We ran RPBE on P substituting for Al at the Σ9 (221)[1-10] symmetric tilt grain boundary in CsCl-type NiAl (1.35 solute atoms per nm²) (remark: not checked against measurements; a lower structure may exist) and found that its segregation energy relative to the equivalent site in bulk NiAl (negative if bound), most stable site is -0.93 eV.